Calculated properties

cubic MgO(100)/tetragonal CuGaS2(110) junction by r²SCAN+rVV10 with HSE06 band edges => valence band offset (MgO relative to CuGaS2) -1.48 eV, conduction band offset (MgO relative to CuGaS2) 3.03 eV